DFT results

Calculations on CaPdGa3 (I4mm) with r²SCAN yield a plasma frequency ω_p of 6.16 eV, a Fermi-surface rms average of v_F of 8.56 ×10⁵ m/s, a figure of merit ρ_0λ of 11.5 ×10⁻¹⁶ Ω m², a min. plasma freq. of 5.97 eV, an ω_p,max of 6.25 eV and a product of resistivity and electron mean free path along the most favourable axis of 10.8 ×10⁻¹⁶ Ω m².

Calculations on RbK2Mg3H9 (R-3m) with r²SCAN yield a rubidium 4p occupation number per atom of 6.0, a centre of gravity of the occupied Rb 4p states with respect to the top of the valence band of -10.14 eV, a potassium 3p occupation number per atom of 6.0, a centre of gravity of the occupied K 3p states with respect to the top of the valence band of -13.13 eV, a hydrogen 1s occupation number per atom of 1.7 and a centre of gravity of the occupied H 1s states with respect to the top of the valence band of -1.76 eV.

Calculations on nickel platinum silicide (Ni₂Pt₅Si) (Pbam) with r²SCAN yield a nickel 3d occupation number per atom of 8.7, a centre of gravity of the occupied Ni 3d states with respect to the Fermi energy of -2.17 eV, a platinum 5d occupation number per atom of 9.0, a centre of gravity of the occupied Pt 5d states with respect to the Fermi energy of -3.80 eV, a silicon 3p occupation number per atom of 2.8 and a centre of gravity of the occupied Si 3p states with respect to the Fermi energy of -5.69 eV.

Calculations on nickel telluride (Ni₅Te₄) (I4/m) with r²SCAN yield a DOS(E_F) (with SOC) of 0.73 per eV per atom.